First-principles data

Lu2TlC (P63/mmc) by r2SCAN → ratio of absorption cross-section to particle volume for a small sphere suspended in water at wavelengths of 400 to 700 nm 24 μm²/μm³, ratio of absorption cross-section to particle volume for a small sphere suspended in water at wavelengths of 700 to 1350 nm 5.8 μm²/μm³
Mg4AgSn (C2/c) by r2SCAN → ratio of absorption cross-section to particle volume for a small sphere suspended in water at wavelengths of 400 to 700 nm 9.4 μm²/μm³, ratio of absorption cross-section to particle volume for a small sphere suspended in water at wavelengths of 700 to 1350 nm 2.7 μm²/μm³